RPBE ΔSCF on r²SCAN+rVV10 geometries run on bare, unpassivated (110) RuAl, surface Ru atom (bonded to 6 Al and 4 Ru, and to O and Mo of the adsorbate; level with the adsorbate-free surface's top heavy atom) beside intact adsorbed MoO2Cl2, coverage = 1.00/nm2 (remark: its lab check passed, but had no case like this; partly dissociated, with a bond stretched by over 18%; its calibration, in a metal, may not carry over; at best metastable, as a reacted form is lower) finished: core-level Ru 3d5/2 binding energy (from the Fermi level, calibrated to one measured line) = 279.23 eV
r²SCAN ΔSCF on r²SCAN+rVV10 geometries run on bare Ru(0001), surface Ru atom (bonded to H and 9 Ru, and to Ge of the adsorbate; 0.1 Å above the adsorbate-free surface's top heavy atom; one of 3 alike) beside reacted GeH4 (split into GeH (on Ru) and 3 × H (on Ru)), coverage 0.99 per nm² (remark: its lab check passed, but had no case like this; other products may be lower) finished: core-level Ru 3d5/2 binding energy (from the Fermi level, calibrated to one measured line) = 279.66 eV, core-level Ru 3d5/2 binding-energy shift (relative to the substrate's own line) = -0.33 eV, initial-state part of the Ru 3d5/2 shift (relative to the substrate's own line) = -0.32 eV, final-state (screening) part of the Ru 3d5/2 shift (relative to the substrate's own line) = -0.01 eV